Q: What does r²SCAN give for TlZn4Sb3O12 in R3?
A: The nearest neighbours (Sb–O) is 1.94 Å, the nearest neighbours (Zn–O) is 1.94 Å and the nearest neighbours (Tl–O) is 2.77 Å.

Q: What does r²SCAN give for Ca3Au9Si2 in Pnnm?
A: The nearest neighbours (Au–Si) is 2.39 Å, the nearest neighbours (Au–Au) is 2.79 Å and the nearest neighbours (Ca–Au) is 3.04 Å.

Q: What does r²SCAN give for Ca5YIn6 in Immm?
A: The nearest neighbours (Y–In) is 3.25 Å and the nearest neighbours (Ca–In) is 3.29 Å.

Task: estimate the r²SCAN result for Bi4O4Se3 in Amm2.
Answer: nearest neighbours (Bi–O) 2.25 Å and nearest neighbours (Se–Se) 2.44 Å

Task: estimate the r²SCAN result for Ba3Bi2RuO9 in P-3c1.
Answer: nearest neighbours (Ru–O) 1.97 Å, nearest neighbours (Bi–O) 2.18 Å and nearest neighbours (Ba–O) 2.74 Å

Task: estimate the r²SCAN result for Ni5CuAl6 in Cmmm.
Answer: nearest neighbours (Ni–Al) 2.47 Å and nearest neighbours (Cu–Al) 2.50 Å

Task: estimate the r²SCAN result for Sc4CoCu2Al in R-3m.
Answer: nearest neighbours (Sc–Co) 2.64 Å, nearest neighbours (Sc–Cu) 2.73 Å and nearest neighbours (Sc–Al) 2.88 Å

Task: estimate the r2SCAN+rVV10 result for Tl3Pb2BiSe6 in C2/m.
Answer: nearest neighbours (Bi–Se) 2.95 Å, nearest neighbours (Pb–Se) 3.02 Å and nearest neighbours (Tl–Se) 3.08 Å

Q: What does r²SCAN give for Cs3Li2GaMo4O16 in I-42d?
A: The nearest neighbours (Mo–O) is 1.73 Å, the nearest neighbours (Ga–O) is 1.82 Å, the nearest neighbours (Li–O) is 1.93 Å and the nearest neighbours (Cs–O) is 3.21 Å.

Q: What does r2SCAN+rVV10 give for CsRb5Cl6 in C2/m?
A: The nearest neighbours (Rb–Cl) is 3.22 Å and the nearest neighbours (Cs–Cl) is 3.40 Å.

Q: What does r2SCAN+rVV10 give for Sb2SeSI2 in Pm?
A: The nearest neighbours (Sb–S) is 2.47 Å, the nearest neighbours (Sb–Se) is 2.60 Å and the nearest neighbours (Sb–I) is 3.12 Å.

Task: estimate the r2SCAN+rVV10 result for S in Cc.
Answer: nearest neighbours (S–S) 1.98 Å

Q: What does r2SCAN+rVV10 give for Ba6SbS2Br3 in C2/m?
A: The nearest neighbours (Ba–S) is 3.16 Å, the nearest neighbours (Ba–Br) is 3.31 Å and the nearest neighbours (Ba–Sb) is 3.31 Å.

Task: estimate the r²SCAN result for MgRh3C in Pm-3m.
Answer: nearest neighbours (Rh–C) 2.02 Å and nearest neighbours (Mg–Rh) 2.85 Å

Q: What does r²SCAN give for K3Mg2ZnF9 in P-3m1?
A: The nearest neighbours (Mg–F) is 1.99 Å, the nearest neighbours (Zn–F) is 2.03 Å and the nearest neighbours (K–F) is 2.82 Å.

Task: estimate the r²SCAN result for Mg5Pd6P in Cmmm.
Answer: nearest neighbours (Pd–P) 2.56 Å and nearest neighbours (Mg–Pd) 2.64 Å

Q: What does r²SCAN give for La2Ni4AuSb3 in P-4m2?
A: The nearest neighbours (Ni–Sb) is 2.50 Å, the nearest neighbours (Ni–Au) is 2.54 Å and the nearest neighbours (La–Ni) is 3.28 Å.

Task: estimate the r²SCAN result for MoCrB2 in Amm2.
Answer: nearest neighbours (B–B) 1.81 Å, nearest neighbours (Cr–B) 2.25 Å and nearest neighbours (Mo–B) 2.27 Å

Task: estimate the r²SCAN result for TaNi7 in P-6m2.
Answer: nearest neighbours (Ni–Ni) 2.43 Å and nearest neighbours (Ta–Ni) 2.52 Å

Q: What does r²SCAN give for CaZn17Al in R3m?
A: The nearest neighbours (Zn–Zn) is 2.52 Å, the nearest neighbours (Zn–Al) is 2.74 Å and the nearest neighbours (Ca–Zn) is 3.10 Å.

Task: estimate the r²SCAN result for WIr2Pt4 in C2/m.
Answer: nearest neighbours (Ir–Ir) 2.67 Å, nearest neighbours (Ir–Pt) 2.68 Å, nearest neighbours (Pt–Pt) 2.72 Å and nearest neighbours (W–Ir) 2.72 Å

Q: What does r2SCAN+U give for Sr3FeSn2O9 in P-3m1?
A: The nearest neighbours (Fe–O) is 1.94 Å, the nearest neighbours (Sn–O) is 2.01 Å and the nearest neighbours (Sr–O) is 2.77 Å.

Q: What does r2SCAN+U give for CuMnSbO6 in P42nm?
A: The nearest neighbours (Mn–O) is 1.88 Å, the nearest neighbours (Cu–O) is 1.96 Å and the nearest neighbours (Sb–O) is 1.97 Å.

Q: What does r²SCAN give for SrPtGa in Pnma?
A: The nearest neighbours (Pt–Ga) is 2.66 Å and the nearest neighbours (Sr–Pt) is 3.12 Å.